First-principles data

When hexagonal BaHIO in P63mc is calculated with r2SCAN, the lowest optical phonon frequency at Γ (imaginary shown as negative) is 17.93 cm-1, the mean clamped-ion dielectric constant is 3.184, the long-wavelength refractive index n∞ averaged over polarisation directions is 1.784 and the birefringence (ne − no) is 0.023.
When trigonal ordered MoS0.5Te1.5 in P-3m1 (-2% biaxial strain in the (0001) plane) is calculated with r2SCAN+rVV10, the lowest optical phonon frequency at Γ (imaginary shown as negative) is 15.94 cm-1.
We ran PBEsol on tetragonal La2O2Pt in I4/mmm and found that its lowest optical phonon frequency at Γ (imaginary shown as negative) is 42.70 cm-1.
We ran PBEsol on tetragonal AuBaZn3 in I4mm and found that its lowest optical phonon frequency at Γ (imaginary shown as negative) is 58.61 cm-1.
We ran rVV10 on trigonal Ga7InS2Se6 in P3m1 (at 1 GPa) and found that its lowest optical phonon frequency at Γ (imaginary shown as negative) is 15.37 cm-1.
We ran HSE06 on rhombohedral B6Mo2W in R-3m and found that its lowest optical phonon frequency at Γ (imaginary shown as negative) is 120.3 cm-1.
We ran HISS on φ-AgIn2 in I4/mcm (-4.5% biaxial strain in the (110) plane) and found that its lowest optical phonon frequency at Γ (imaginary shown as negative) is 44.51 cm-1.
We ran HSE06 on tetragonal Al3Mo4Ti in I4/mmm and found that its lowest optical phonon frequency at Γ (imaginary shown as negative) is 93.68 cm-1.
We ran PET-OMat-S (machine-learned potential) on orthorhombic Na2SiSrTe4 in I222 (on the lattice of SrAg2SiTe4) and found that its lowest optical phonon frequency at Γ (imaginary shown as negative) is 31.15 cm-1.
We ran PBEsol on monoclinic ORb2Se2Zn2 in C2/m (-1% uniaxial strain along [100]) and found that its lowest optical phonon frequency at Γ (imaginary shown as negative) is 68.31 cm-1, its mean clamped-ion dielectric constant is 4.916 and its long-wavelength refractive index n∞ averaged over polarisation directions is 2.217.
When tetragonal Cu2IrTa in I4/mmm is calculated with PBEsol, the lowest optical phonon frequency at Γ (imaginary shown as negative) is 132.7 cm-1, the phonon contribution to the basal-plane electrical resistivity at room temperature is 22.82 μΩ-cm, the phonon contribution to the c-axis resistivity at room temperature is 55.50 μΩ-cm, the electron-phonon mass enhancement parameter λ is 0.698 and the electronic mean free path at room temperature is 5.485 nm.
When cubic Ag3Pt in Pm-3m (+1% uniaxial strain along [001]) is calculated with PBEsol, the lowest optical phonon frequency at Γ (imaginary shown as negative) is 115.8 cm-1.